DFT results

With r²SCAN, we obtain for orthorhombic Cu2Rh2Y3Zn4 (Immm, orthorhombic) a density of 7.31 g/cm³, an energy above competing phases of 67 meV/atom, a cohesive energy of 3.85 eV/atom and a states at Fermi level of 0.45 per eV per atom. With r2SCAN+rVV10, we obtain for Y4C2PI (R-3m) a density of 5.25 g/cm³, an energy above competing phases of -2 meV/atom and a cohesive energy of 5.80 eV/atom. With r²SCAN, we obtain for Y2Mg2Nb3B12 (R3m) a density of 5.17 g/cm³, an energy above competing phases of 79 meV/atom, a cohesive energy of 6.14 eV/atom and a states at Fermi level of 0.19 per eV per atom. Experimentally, B2O3 (Cmc21) has a density of 3.11 g/cm³ (B2O3-II). Experimentally, B2O3 (phase not stated) has a cohesive energy of 3145.7 kJ/mol (298 K, enthalpy of atomisation at 298.15 K). With r²SCAN, we obtain for β-B2O3 a density of 3.10 g/cm³, an energy above competing phases of 24 meV/atom and a cohesive energy of 6.66 eV/atom. Calculations on Li2URh2 (I4/mmm) with r²SCAN yield a density of 9.19 g/cm³, an energy above competing phases of 73 meV/atom, a cohesive energy of 4.27 eV/atom and a states at Fermi level of 0.65 per eV per atom. With r²SCAN, we obtain for tetragonal NbPt5Si (P4/mmm, tetragonal) a density of 16.72 g/cm³, an energy above competing phases of 24 meV/atom, a cohesive energy of 6.36 eV/atom and a states at Fermi level of 0.69 per eV per atom. Calculations on cubic MgNb3O3 (Pm-3m, cubic) with r²SCAN yield a density of 7.05 g/cm³, a cohesive energy of 5.89 eV/atom and a states at Fermi level of 0.623 per eV per atom. Experiment gives DyH2 (Fm-3m) a density of 7.76 g/cm³ (fluorite). With r²SCAN, we obtain for fluorite-type DyH2 a density of 7.86 g/cm³ and a states at Fermi level of 0.21 per eV per atom. Calculations on tetragonal PbRu2Th2 (P4/mbm, tetragonal) with r²SCAN yield a density of 12.72 g/cm³, an energy above competing phases of 96 meV/atom, a cohesive energy of 5.89 eV/atom and a states at Fermi level of 0.68 per eV per atom. With r²SCAN, we obtain for tetragonal CuGa3Lu (I-4m2, tetragonal) a density of 8.74 g/cm³, an energy above competing phases of 13 meV/atom, a cohesive energy of 3.78 eV/atom and a states at Fermi level of 0.17 per eV per atom. Calculations on NaCl-type SbTh with GGA-PBE yield a density of 9.09 g/cm³, an energy above competing phases of -25 meV/atom, a cohesive energy of 5.40 eV/atom and a states at Fermi level of 0.81 per eV per atom. Calculations on tetragonal AcPdSi3 (I4mm, tetragonal) with r²SCAN yield a density of 7.18 g/cm³, an energy above competing phases of -8 meV/atom, a cohesive energy of 5.00 eV/atom and a states at Fermi level of 0.23 per eV per atom. With r2SCAN+D4, we obtain for monoclinic Bi2CdO4 (C2/m, monoclinic) a density of 8.34 g/cm³ and an energy above competing phases of 76 meV/atom. With r2SCAN+rVV10, we obtain for monoclinic ClMoNbO5 (P21/m, monoclinic) a density of 4.35 g/cm³, an energy above competing phases of 35 meV/atom and a cohesive energy of 5.83 eV/atom. With r2SCAN+rVV10, we obtain for LaAsSe (P4/nmm) a density of 6.44 g/cm³, an energy above competing phases of 51 meV/atom, a cohesive energy of 5.09 eV/atom and a states at Fermi level of 0.13 per eV per atom. Calculations on trigonal AuBa2 (P-3m1, trigonal) with GGA-PBE yield a density of 5.17 g/cm³, a cohesive energy of 2.81 eV/atom and a states at Fermi level of 0.83 per eV per atom. Calculations on trigonal Au5CsSn4 (P-3m1, trigonal) with GGA-PBE yield a density of 9.26 g/cm³, an energy above competing phases of 123 meV/atom, a cohesive energy of 2.98 eV/atom and a states at Fermi level of 0.35 per eV per atom. Experiment gives Na2SnS3 (α (low-temperature), monoclinic, C2/c) a density of 3.43 g/cm³ (calculated from X-ray cell). Calculations on Na2SnS3 (C2/m) with r²SCAN yield a density of 3.40 g/cm³, an energy above competing phases of -41 meV/atom and a cohesive energy of 3.41 eV/atom. Calculations on cubic P4ThY3 (Pm-3m, cubic) with r²SCAN yield a density of 5.47 g/cm³, an energy above competing phases of 7 meV/atom, a cohesive energy of 5.83 eV/atom and a states at Fermi level of 0.21 per eV per atom. When SiTeZr (tetragonal, P4/nmm) is measured, the density is 6.309 g/cm³ (X-ray density from lattice parameters). With GGA-PBE, we obtain for orthorhombic SiTeZr (Cmcm, orthorhombic) a density of 5.40 g/cm³, a cohesive energy of 5.20 eV/atom and a states at Fermi level of 0.26 per eV per atom. With GGA-PBE, we obtain for cubic CeIr3 (Pm-3m, cubic) a density of 17.52 g/cm³, an energy above competing phases of 79 meV/atom, a cohesive energy of 7.12 eV/atom and a states at Fermi level of 0.70 per eV per atom. Calculations on SmAu4Al8 (I4/mmm) with r²SCAN yield a density of 8.46 g/cm³, an energy above competing phases of 210 meV/atom and a states at Fermi level of 0.32 per eV per atom. Measurements on Be2Zr (P6/mmm) find a density of 4.429 g/cm³ (X-ray density). Calculations on hexagonal Be2Zr (P6/mmm, hexagonal) with r²SCAN yield a density of 4.43 g/cm³, an energy above competing phases of 23 meV/atom, a cohesive energy of 4.62 eV/atom and a states at Fermi level of 0.56 per eV per atom. With r²SCAN, we obtain for Tm2Ge2O7 (C2/m) a density of 6.61 g/cm³.